First-principles data

formula, symmetry, system, functional, remark, result
o-HfO2, "Pca21, No. 29", "Zr incorporated on the Hf sublattice, charge -1, spin 1/2, about C1 symmetry, nucleus: Zr with 7 O at 2.10 to 2.29 Å, part of the defect and with the most spin", HSE, the electron may be partly the host's own, net unpaired spin inside the atomic Voronoi polyhedron 0.476 electrons; PAW-sphere s spin population of the atom 0.040 electrons; spin-up minus spin-down p occupation in the atom's PAW sphere 0.001 electrons; d-projected spin magnetization within the atom's PAW sphere 0.347 electrons; f-electron spin density integrated over the atomic PAW sphere 0.001 electrons
"acetylacetone (enol) adsorbed on Si(111), with one F on each top Si atom", -, "undissociated, 0.87 molecules/nm²", r2SCAN+rVV10, not checked against measurements; an idealized termination, "E_slab+ads − E_slab − E_ads,free -0.38 eV"
Ga3AlP4, "P-43m, No. 215", "Si incorporated on the Al sublattice, ordered phase of the alloy", r2SCAN with HSE06 band edges, this method missed its lab check, highest thermodynamically stable charge state 1 e; lowest stable net charge 0.00 e
ZrC, "Fm-3m, No. 225", "vacancy-mediated Nb diffusion, replacing zirconium, with a zirconium-site vacancy as its partner", RPBE on r2SCAN geometries, "not checked against measurements; a lower path may be missing; may be too low, as another hop didn't converge; activation energies built on it missed their lab check", "E_m (3D) 4.96 eV; E_saddle,max (solute hops) − E_min (solute–vacancy pair) 4.96 eV"
4H-SiC, "P63mc, No. 186", "Ca incorporated on the C sublattice, 4H polytype, hexagonal C site, charge state +2, Ca relaxed off-center, free-carrier scattering neglected, defect concentration 1×10²⁰ cm⁻³", PBEsol (partly with r2SCAN force constants) + T-matrix and Boltzmann transport, "the same calculation in r2SCAN missed its lab check on dopants that give free carriers; the defect's scattering is probably a little low; rough, as its electronic state depends on the k-points", mean phonon relaxation rate due to defect scattering at 2 THz 1.3 ns⁻¹; mean phonon relaxation rate due to defect scattering at 3 THz 23 ns⁻¹; mean phonon relaxation rate due to defect scattering at 4 THz 320 ns⁻¹; mean phonon relaxation rate due to defect scattering at 6 THz 170 ns⁻¹; mean phonon relaxation rate due to defect scattering at 8 THz 170 ns⁻¹; mean phonon relaxation rate due to defect scattering at 12 THz 160 ns⁻¹
O incorporated interstitially just under the mixed Ni–Si termination of NiSi(010), -, "axes b < a < c, weakest-bound atom of a 10.4 O atoms/nm² adlayer (6 per cell), rest left on the surface, most stable site 2.15–4.3 Å below the surface", rev-vdW-DF2, -, "lowest of the three vibrational frequencies of O (host atoms fixed) 380 1/cm; middle of the three vibrational frequencies of O (host atoms fixed) 487 1/cm; O vib. freq. (fixed host, max. of 3 modes) 595 1/cm"
amorphous In-Ga-Zn oxide (In:Ga:Zn = 2:3:1), -, "In atom (bonded to 7 O; to 6 O without the defect; 3.33 Å from the defect) at an O vacancy with one H 6.0 Å away (charge -1; as H on metal; the missing O was bonded to 1 In and 2 Ga; the metals nearest to the vacant site are In at 2.0 Å, Zn at 2.3 Å, Ga at 2.5 Å, Ga at 3.0 Å and In at 3.1 Å)", r²SCAN, "such values missed their lab check, which had only other elements; a learned potential made the glass; it may ionize in a larger cell; metals trap two of the electrons, and in HSE06 such forms are almost never as stable as charge +1", ¹¹⁵In nuclear quadrupole coupling constant (C_Q) 203 MHz; quadrupolar asymmetry 0.59
Zn at the Σ9 (221)[1-10] symmetric tilt grain boundary in fcc Rh, -, 1.15 solute atoms per nm², r²SCAN, this method missed its lab check, "min. E_seg, E(most stable segregation site) − E(most stable site in bulk Rh) -0.10 eV"
non-crystalline Ga-Zn oxide of metal composition Ga:Zn = 1:5, -, "Zn atom (bonded to 4 O; 3.54 Å from the defect) at an O vacancy holding one H (charge +1; as H on metal; the missing O was bonded to 1 Ga and 3 Zn; nearest metals Ga at 1.7 Å, Zn at 2.0 Å, Zn at 2.3 Å, Zn at 2.4 Å and Zn at 3.4 Å)", r²SCAN, such values missed their lab check; a learned potential made the glass, C_Q (e²qQ/h) of ⁶⁷Zn 15.6 MHz; quadrupolar asymmetry 0.61
gas-phase ion-pair formation e⁻ + GaH2(NMe2) → GaH2⁻ + NMe2⁺ (rearranged) + e⁻, -, -, CCSD(T)//ωB97X-D3(BJ), not checked against measurements, thermodynamic threshold (T = 0 K) 8.11 eV
Si-terminated HfSi(210) slab (bulk axes b < c < a) with adsorbed cyclic CH(SiH3)CHCHCHCH, -, -, RPBE//rev-vdW-DF2, the same calculation in rev-vdW-DF2 missed its lab check, "chemisorption or physisorption energy (negative if bound) -0.60 eV; formation energy relative to SiH4(g), CH4(g) and H2(g) 6.08 eV"
NbSi2, "P6222, No. 180", "vacancy-mediated Hf diffusion, replacing niobium, with a niobium-site vacancy as its partner", RPBE on r2SCAN geometries, not checked against measurements; an upper bound; activation energies built on it missed their lab check, "diffusion barrier along [001] 4.68 eV; upper bound on the barrier to 3D long-range migration, E_m 4.91 eV; E_saddle,max (solute hops) − E_min (solute–vacancy pair) 3.98 eV"
interstitial Si near the interface of Si4O5N2 on Si(001), -, "1.6 Å into the Si from interface 1, bonded to 5 Si at charge +2, bonded to 4 Si at charge -1, Fermi level at the VBM of Si, against Si", HISS, one site in one model; the defect moves or rebonds away from this site; its depth differs with its charge; not checked against measurements, defect formation energy in charge state +2 2.92 eV
gas-phase reaction SiCl3(CH2CH2CH3) + SiH3OSiOSiH3 → SiCl(OSiH3)2(SiCl2(CH2CH2CH3)), -, "second reactant: a molecular model of a twofold Si, which is a silylene; surface modeled: silica", ωB97M-V//ωB97X-D3(BJ), not checked against measurements, "reaction Gibbs free energy (T = 300 °C, p = 1 bar) -25.6 kJ/mol; reaction Gibbs free energy (T = 400 °C, p = 1 bar) -5.9 kJ/mol"
gaseous AsClBr2, -, name: dibromochloroarsine, binary-encounter-Bethe (BEB) theory on G0W0 levels//ωB97X-D3(BJ), not checked against measurements, 12 eV total electron ionisation (EI) cross-section 0.681 Å²; 15 eV total electron ionisation (EI) cross-section 3.22 Å²; 20 eV total electron ionisation (EI) cross-section 7.29 Å²; 30 eV total electron ionisation (EI) cross-section 12.2 Å²; 50 eV total electron ionisation (EI) cross-section 15.5 Å²; 70 eV total electron ionisation (EI) cross-section 15.7 Å²
the transition state of the gas-phase ligand exchange TaF5 + BBr3 → TaBrF4 + BBr2F, -, singlet path, ωB97X-D3(BJ), -, length of the forming B–F bond 2.05 Å; Mayer bond order of the forming B-F bond 0.24
an O vacancy near the interface of amorphous SiO2 on β-Ga2O3(-201), -, "0.4 Å into the amorphous SiO2 from interface 1, total charge 0, reaction: the O vacancy + H2 → 2 H on its cations", RPBE, one path at one site in one model; not checked against measurements, forward activation energy 0.45 eV; energy of the transition state relative to the final state 2.52 eV; energy of reaction (final minus initial state) -2.07 eV
"Lu-doped β-Ga2O3 (C2/m, 4.17% of Ga sites substituted, 1.6×10²¹ cm⁻³)", -, "periodic array of neutral dopants, site beside 6 O, at the undoped r2SCAN lattice, a competing form, moved to the site beside 4 O, site symmetry m", r²SCAN, not checked against measurements, energy relative to the preferred form with site symmetry m 0.95 eV; mean nearest-neighbour distance of lutetium 2.019 Å; shortest Lu nearest-neighbor distance 2.003 Å; largest distance from Lu to a nearest neighbor 2.040 Å; displacement Δr of Lu relative to the host lattice site 0.13 Å
bilayer of α-In2Se3-type Al2Te3 (fourfold side down) on α-In2Se3-type Al2Te3 (fourfold side up) with its upper layer shifted 7/12 of the cell's long diagonal from AcBbA AcCbA stacking, -, "sites lettered from the bottom, anions in capitals, AcBbA BaAcB is at 1/3", r2SCAN+rVV10, not checked against measurements, energy relative to AcBbA BaAcB stacking 7.90 meV per unit cell; vertical distance between the nearest atomic planes of adjacent layers 3.637 Å
reaction Ru(cymene)(tmm)* → Ru(cyclo[C(CH(CH3)2)CHCHC(CH2)CHCH])(tmm)* + H* on Ru(0001) precovered with 3.8 NH per nm², -, "1.59 nm² cell, cymene: p-cymene, tmm: trimethylenemethane", harmonic transition-state theory on r2SCAN+rVV10//rev-vdW-DF2, "the same calculation in rev-vdW-DF2 missed its lab check on clean surfaces' barriers; any barrier to entering the layer is left out; may be too fast, as any rise to the separated fragments isn't counted", "log10 of the reactive sticking coefficient at 300 °C, neglecting site blocking by the layer 0.0"
bare bixbyite In2O3(111), -, "etch step (*Cl)2(*O)2(*OH)InCl → the surface without it + InCl3(g) (InCl3 leaving; once the site has reacted with 3 HCl), 1.78 nm² cell", HSE06-D3(BJ)//r2SCAN+rVV10, not checked against measurements; it's only for a move to another site; other bonds change too, "ΔE to the adsorbed products, before desorption 0.12 eV"
Ga7AlAs8, "F-43m, No. 216", "La incorporated on the Ga sublattice, chemically ordered alloy, 4a site, 4 As neighbors, mean bond length 2.46 Å", HSE, this charge state isn't settled, La–As nearest-neighbour bond length for charge +1 2.79 Å; displacement of La from the lattice site in charge state +1 1.03 Å
"HCOOH on a Si0.5Ge0.5(100) slab with Si-bound OH and Ge-bound H on each dimer, on alternating sides of the row", -, "undissociated, 0.82 molecules/nm²", ωB97M-V//r2SCAN+rVV10, not checked against measurements; one random arrangement of the alloy, "E_slab+ads − E_slab − E_ads,free -0.77 eV"
Al at the Si site near the Si3N4-on-Al0.25Ga0.75N polar-face interfaces, -, "0.8 Å into the amorphous Si3N4 from interface 2, the N face, (000-1), of Al0.25Ga0.75N against Si3N4, at a site bonded to 4 N", HSE, one site in one model; this method missed its lab check, "vertical CTL from q = 0 to q = -1 with respect to the Al0.25Ga0.75N VBM 1.99 eV; reorganization energy in the final charge state, q = 0 → -1 0.96 eV; mass-weighted distortion ΔQ (0/-1) 1.7 amu^½ Å"
a-InGaZnO (In:Ga:Zn = 1:3:2), -, "O atom (neighbours Ga at 1.92 Å (which has 4 O), Ga at 1.99 Å (4 O), Ga at 2.07 Å (5 O), Zn at 2.16 Å (4 O)), defect-free quenched configuration #5, spectral broadening 1 eV, measured ZnO peak used as the energy calibration standard", r2SCAN with a full core hole, such values missed their lab check; a learned potential made the glass, oxygen K-edge XAS onset (0.25 Mb cross-section threshold) 532.91 eV; center of gravity of the O K-edge absorption from 528 to 548 eV 538.41 eV; photon energy of the 1st of 3 absorption maxima at the oxygen K edge 534.5 eV; photon energy of O K-edge absorption peak 2 of 3 537.4 eV; O K-edge absorption peak energy (3rd of 3 peaks) 545.1 eV
C on Hf's site near the interface of monoclinic HfO2(001) on amorphous SiO2, -, "site 0.4 Å inside monoclinic HfO2, counted from interface 2, coordinated to 7 O", HISS, one site in one model; a metastable level in HSE06; includes a wider rearrangement of the stack; involves a charge at which the stack's own anions bond to each other; the same calculation in HSE06 missed its lab check, height of the +2/+1 charge-state transition level above the valence band maximum of monoclinic HfO2 1.59 eV
amorphous In-Zn oxide (In:Zn = 5:1), -, "O atom (bonded to 3 In and 1 Zn; 2.82 Å from the defect) at an O vacancy with one H 4.1 Å away (charge +1; as H on metal; the missing O was bonded to 4 In; the metals nearest to the vacant site are In at 2.2 Å, In at 2.3 Å, In at 2.5 Å, In at 2.7 Å and Zn at 2.9 Å)", r²SCAN, "not checked against measurements; a learned potential made the glass; without the cell's charged background, about 0.2 eV higher per unit of positive charge; with the core hole its sign may differ", initial-state contribution to the O 1s binding energy shift from the average over O atoms in the defect-free film -0.14 eV; defect-induced initial-state shift in the O 1s binding energy of the same atom 0.15 eV
non-crystalline In-Ga oxide of metal composition In:Ga = 1:2, -, "In atom (bonded to 6 O at 2.12 to 2.35 Å), melt-quench model no. 4, without defects", LAK on r2SCAN geometries, "such values missed their lab check, which had only other elements; a learned potential made the glass", ¹¹⁵In nuclear quadrupole coupling constant (C_Q) -197 MHz
B at the fcc Cu Σ13 (320)[001] symmetric tilt boundary, -, solute concentration at the boundary of 1 atom/0.69 nm², RPBE, only its sign in r2SCAN was checked against measurements, "Rice-Wang strengthening energy per solute atom (positive = strengthening, negative = embrittling), solute in its most stable site on either fracture surface 0.53 eV"
non-crystalline In-Ga oxide of metal composition In:Ga = 1:5, -, "O atom (bonded to 3 In and 1 Ga; 3.18 Å from the defect) at an O vacancy holding two H (charge +2; as one H on metal and a hydroxyl; the missing O was bonded to 3 Ga; nearest metals Ga at 1.9 Å, Ga at 2.2 Å, Ga at 2.3 Å, In at 3.5 Å and Ga at 3.7 Å)", r²SCAN, such values missed their lab check; a learned potential made the glass, oxygen-17 quadrupolar coupling C_Q -2.32 MHz; quadrupolar asymmetry 0.54
CO adsorbed on the Si-terminated NiSi2(111) surface precovered with 15.6 Si atoms/nm², -, 1.15 nm² surface supercell, RPBE//rev-vdW-DF2, the same calculation in rev-vdW-DF2 missed its lab check on clean surfaces, chemisorption or physisorption energy (negative if bound) 0.10 eV
amorphous In-Ga-Zn oxide (In:Ga:Zn = 1:4:1), -, "Zn atom (bonded to 4 O; 2.46 Å from the defect) at an O vacancy (charge +2; the missing O was bonded to 2 Ga and 1 Zn; nearest metals Ga at 2.2 Å, Zn at 2.5 Å, Ga at 2.9 Å, Ga at 3.0 Å and Ga at 3.2 Å)", LAK on r2SCAN geometries, such values missed their lab check; a learned potential made the glass; includes a lasting rearrangement of the glass, C_Q (e²qQ/h) of ⁶⁷Zn 25.9 MHz